Computed values

ScPt3 (Pm-3n, no. 223); GGA-PBE; net magnetic moment μ 0.00 μB per atom
Cs2Cu3SnF12 (R-3m); r²SCAN+rVV10 (remark: the magnetic order is undecided); net magnetic moment μ 0.06 μB per atom